First-principles data

Within PBEsol, monoclinic Co5Ni2(001) surface (C2/m) (16.2-Å-thick slab) is found to have a density of states N(E) averaged over approximately E_F ± 0.2 eV of 1.061 states/eV per atom, a spin polarisation near the Fermi level of -68.44 % and a largest local spin magnetic moment μ_spin of 1.985 Bohr magnetons.
Ag_i^{×} in orthorhombic Ag14GaSn (Amm2) (32-atom supercell) was studied in PBEsol, where its density of states N(E) averaged over approximately E_F ± 0.4 eV equals 0.253 states/eV per atom.
Within HSE06, Vac_Y^{×} in tetragonal Y3Fe4Ga4 (I-42m) (pure-element reservoirs, 33-atom supercell) (remark: doubtful: it includes the strain energy of another functional's geometry) is found to have a ΔE_f of 1.8 eV.
hexagonal La3RhIn3Sn2(10-10) surface (P-62m) (19.9-Å-thick slab) was studied in rev-vdW-DF2, where its WF equals 3.3 eV.
tetragonal MgZrZn2 (P4/mmm) was studied in PBEsol, where its elastic stiffness coefficient c13 equals 69.54 GPa, its elastic stiffness coefficient c33 equals 96.25 GPa, its elastic stiffness coefficient c44 equals 79.36 GPa, its Poisson's ratio (Hill) equals 0.284, its v_L (polycrystal) equals 4.789 km/s and its polycrystalline transverse sound velocity equals 2.632 km/s.
triclinic Ca6GaAu7 (P1) (mid pair) was studied in r2SCAN (remark: doubtful: the cells may differ in a second way, such as a distortion that only some of them made, so their differences needn't come from the stated change), where its E(pair) − E(isolated defects) equals -0.236 eV.
trigonal Mo2SSe2Te (P3m1) was studied in HSE06, where its calculated largest spacing between adjacent energy levels near the Fermi level equals 0.844 eV and its calculated HOMO-LUMO energy gap ΔE_HL equals 0.844 eV.
Within HSE06, orthorhombic CsCu5Se3(100) surface (Pmma) (5.0-Å-thick slab) is found to have an IP of 4.5 eV.
C substituting for B in Sc2VIr5B2 (P4/mbm) (1 in 8) was studied in r2SCAN, where its density of states N(E) averaged over approximately E_F ± 0.4 eV equals 0.375 states/eV per atom, its spin polarisation near the Fermi level equals 40.55 % and its largest local spin magnetic moment μ_spin equals 1.308 Bohr magnetons.
Vac_Ag^{×} (site 1 of 2) in triclinic BaAg2GeSeTe3 (P1) (pure-element reservoirs, 32-atom supercell) was studied in LDA (remark: doubtful: it includes the strain energy of another functional's geometry), where its ΔE_f equals 0.5 eV.
RaGaAs (P3m1) was studied in PET-MAD-S 1.6 (machine-learned potential), where its formation energy equals -0.7 eV/atom.
Ge_In (6-fold site) in trigonal Ni2AgIn (P-3m1) (1 out of 9) was studied in N12, where its density of states N(E) averaged over approximately E_F ± 0.4 eV equals 0.766 states/eV per atom.